ordered PbSnSeS0.5Te0.5 (#8) was studied in r2SCAN+rVV10, where its enthalpy of mixing ΔH_mix from the Cm end members Pb2Sn2S3Te and Pb2Sn2Se3Te equals 3.222 meV atom⁻¹.